Within Boltzmann transport with scattering in proportion to the density of states (r2SCAN's bands fitted to HSE06's, with spin-orbit coupling), Ca2RuH4 [I4/mmm] (temperature: 600, bands: hse06, doping: 21) is found to have a Seebeck coefficient with 10²¹ holes per cm³ at 600 K, with scattering in proportion to the density of states of -104 μV/K.
Within scattering in proportion to the density of states in r2SCAN with spin-orbit coupling, antifluorite K2Se (temperature: 600, doping: 21) is found to have a Seebeck coefficient with 10²¹ holes per cm³ at 600 K, with scattering in proportion to the density of states of 255 μV/K.